Calculated properties

Formula, Symmetry, Functional, Remark, Result
Ti8Al4CO3, P-3m1, r2SCAN meta-GGA, "metallic, and in good metals electrons carry most of the heat", bulk over shear modulus 1.55; longitudinal sound speed 8.26 km/s; transverse sound speed 4.86 km/s; mean sound speed 5.39 km/s; Debye temperature 681 K; minimum lattice thermal conductivity 1.8 W/(m K)
GaAl2, Fddd, r2SCAN meta-GGA, -, states at the Fermi level per eV per atom of its element (Ga 4s) 0.11; states at the Fermi level per eV per atom of its element (Ga 4p) 0.24; states at the Fermi level per eV per atom of its element (Al 3p) 0.22
Ca2Zn6Si3, P-62m, r2SCAN meta-GGA, -, absorption of a small sphere in water (400 to 700 nm) 7.5 μm²/μm³; absorption of a small sphere in water (700 to 1350 nm) 4.8 μm²/μm³
Cu2PuBr6, P21/c, r²SCAN+rVV10, -, electron mass (at 5° from c) 5.4 m_e; electron mass (along b) 18 m_e; electron mass (at 5° from the normal to the bc plane) 31 m_e
Ru3AuAl4, Pmmm, r2SCAN meta-GGA, -, resistivity times mean free path along worst axis 22.7 ×10⁻¹⁶ Ω m²
Sc3Ni3Al, Cmcm, r2SCAN meta-GGA, -, colour CIELAB (L*) 76; colour CIELAB (a*) 1; colour CIELAB (b*) 0.00; colour CIELAB (C*) 1
EuAt2·2H2O, C2/c, HSE06 hybrid DFT, -, calculated least direct gap 2.87 eV
Ca2Pt2In3Ge, Cm, r2SCAN meta-GGA, -, permittivity at 633 nm (ε1) -2.5; permittivity at 633 nm (ε2) 16
VRhPtZn, P4mm, r2SCAN meta-GGA, -, largest spin moment within a sphere 1.05 μB
NbTe3, Cmcm, r²SCAN+rVV10, -, permittivity at 633 nm (ε1) 9.2; permittivity at 633 nm (ε2) 11
K3Pu3TeS8, R-3m, r²SCAN+rVV10, -, magnetisation 0.41 T
Tb2InGe2, P4/mbm, r2SCAN meta-GGA, -, formation energy -0.83 eV/atom
Ga2HfBr6, P-31m, HSE06 hybrid DFT, -, calculated band gap 2.94 eV
copper(II) tetracyanoborate, C2/m, r²SCAN+rVV10, -, volume 14.7 Å³/atom
HfNiIrGa, I-4m2, r2SCAN meta-GGA, -, calculated band gap with spin-orbit coupling 0.00 eV
SrSnAs, P4/nmm, r²SCAN+rVV10, "metallic, and in good metals electrons carry most of the heat", bulk over shear modulus 1.78; longitudinal sound speed 3.81 km/s; transverse sound speed 2.16 km/s; mean sound speed 2.40 km/s; Debye temperature 231 K; minimum lattice thermal conductivity 0.47 W/(m K)